Simulation summary

Pb3SnS4 (lead tin sulfide) (C2/m) (biaxial ε_∥ = -0.75%, (001) plane) was studied in r2SCAN meta-GGA (remark: without LO-TO splitting), where its highest Γ-point phonon frequency equals 236 1/cm.

TaIrSi (tantalum iridium silicide) (F-43m) (-3% axial strain in the [111] direction) was studied in r2SCAN meta-GGA (remark: without LO-TO splitting), where its highest Γ-point phonon frequency equals 316 1/cm.

MnFe2Zn4 (R-3m) was studied in r2SCAN meta-GGA (remark: without LO-TO splitting), where its highest Γ-point phonon frequency equals 253 1/cm.

OsP4 (osmium phosphide) (C2221) was studied in r2SCAN meta-GGA (remark: without LO-TO splitting), where its highest Γ-point phonon frequency equals 541 1/cm.

Within r2SCAN meta-GGA, LiVTe2 (lithium vanadium telluride) (P63/mmc) (biaxial ε_∥ = +2%, (0001) plane) (remark: without LO-TO splitting) is found to have a highest Γ-point phonon frequency of 320 1/cm.

Within DFT (PBEsol), YCuS2 (yttrium copper sulfide) (P2/m) (remark: without LO-TO splitting) is found to have a highest Γ-point phonon frequency of 337 1/cm.

Ag2Se (silver selenide) (P-3m1) was studied in vdW-DF-cx (remark: doubtful: it relaxed to a cell whose proportions differ from the given one's by over 8%; without LO-TO splitting), where its highest Γ-point phonon frequency equals 125 1/cm.

intermetallic Ti2TaAl3 (P-3m1) was studied in PET-OMAD-S (machine-learned potential) (remark: without LO-TO splitting), where its highest Γ-point phonon frequency equals 348 1/cm.

intermetallic NbZn2Ga (P4/mmm) (uniaxially strained by -2.25% along [100], zero transverse strain) was studied in r2SCAN meta-GGA (remark: without LO-TO splitting), where its highest Γ-point phonon frequency equals 267 1/cm.

Mg4 O3 S1 (I-42m) (under 12 GPa) was studied in DFT (PBEsol) (remark: without LO-TO splitting), where its highest Γ-point phonon frequency equals 605 1/cm.

Cs1 Si1 Te3 (P-1) was studied in HSE06 hybrid DFT (remark: without LO-TO splitting), where its highest Γ-point phonon frequency equals 403 1/cm.

Within Hartree-Fock, SrGaAlSe4 (P4/nbm) (remark: without LO-TO splitting) is found to have a highest Γ-point phonon frequency of 426 1/cm.

Within PET-OMat-S (machine-learned potential), Li2BaBiP (lithium barium bismuth phosphide) (I4mm) (remark: without LO-TO splitting) is found to have a highest Γ-point phonon frequency of 347 1/cm.

Within SevenNet-0 (machine-learned potential), ordered Ge0.25Sn0.625Si0.125 (Cmm2) ((001) plane strained biaxially by +3%, remaining dimensions unchanged) (remark: without LO-TO splitting) is found to have a highest Γ-point phonon frequency of 297 1/cm.

Within DFT (PBEsol), ordered Ga0.5Al0.5N (R3m) (biaxial ε_∥ = +2%, (10-10) plane) (remark: without LO-TO splitting) is found to have a highest Γ-point phonon frequency of 746 1/cm.

intermetallic MgMnCo2 (P4/mmm) ((001) plane strained biaxially by -2.25%, remaining dimensions unchanged) was studied in PET-OMat-S (machine-learned potential) (remark: without LO-TO splitting), where its highest Γ-point phonon frequency equals 325 1/cm.

Within DFT (PBEsol), Cs2AuAs (cesium gold arsenide) (Cmcm) (under 4 GPa) (remark: without LO-TO splitting) is found to have a highest Γ-point phonon frequency of 229 1/cm.

ZnHfO3 (zinc hafnium oxide) (R3c) was studied in MACE-MPA-0 (machine-learned potential) (remark: doubtful; without LO-TO splitting), where its highest Γ-point phonon frequency equals 723 1/cm.

Within DFT (PBEsol), ordered LaAl0.25Ga0.75 (Cm) (biaxial ε_∥ = +2%, (001) plane) (remark: without LO-TO splitting) is found to have a highest Γ-point phonon frequency of 270 1/cm.

Within r2SCAN meta-GGA, CsCu2BiCl6 (cesium copper bismuth chloride) (R-3) (remark: without LO-TO splitting) is found to have a highest Γ-point phonon frequency of 271 1/cm.

Within PET-OMat-S (machine-learned potential), SrCu2F6 (strontium copper fluoride) (P-31m) (remark: without LO-TO splitting) is found to have a highest Γ-point phonon frequency of 409 1/cm.

Within DFT (PBEsol), Ca1 O7 Si2 Zr1 (C2) (remark: without LO-TO splitting) is found to have a highest Γ-point phonon frequency of 1017 1/cm.

intermetallic Ti3Ru (Immm) (in the Zr3Ru lattice) was studied in r2SCAN meta-GGA (remark: without LO-TO splitting), where its highest Γ-point phonon frequency equals 175 1/cm.

Within N12, O1 Se1 Zn2 (P3m1) (under 1 GPa) (remark: without LO-TO splitting) is found to have a highest Γ-point phonon frequency of 482 1/cm.

Hf1 S4 Se2 Sn2 (Cm) ((001) plane strained biaxially by +2.4%, remaining dimensions unchanged) was studied in rVV10 (remark: without LO-TO splitting), where its highest Γ-point phonon frequency equals 293 1/cm.

Co3InN (Pm-3m) was studied in r2SCAN meta-GGA (remark: without LO-TO splitting), where its highest Γ-point phonon frequency equals 545 1/cm.

intermetallic V5Mo (Cmmm) was studied in r2SCAN meta-GGA (remark: without LO-TO splitting), where its highest Γ-point phonon frequency equals 289 1/cm.

Within DFT (PBEsol), Cs4 Cu4 Se1 Te3 (Cm) (remark: without LO-TO splitting) is found to have a highest Γ-point phonon frequency of 312 1/cm.

Within DFT (PBEsol), Rb4HgSb2 (rubidium mercury antimonide) (R-3m) (remark: without LO-TO splitting) is found to have a highest Γ-point phonon frequency of 187 1/cm.

Within r2SCAN meta-GGA, Cu2SnTe3 (Imm2) (at 3 GPa) (remark: without LO-TO splitting) is found to have a highest Γ-point phonon frequency of 200 1/cm.

Within DFT (PBEsol), CsMgZn3As3 (cesium magnesium zinc arsenide) (Pmm2) (remark: without LO-TO splitting) is found to have a highest Γ-point phonon frequency of 307 1/cm.

Within r2SCAN meta-GGA, K3RbCdAs2 (potassium rubidium cadmium arsenide) (R3m) (remark: without LO-TO splitting) is found to have a highest Γ-point phonon frequency of 256 1/cm.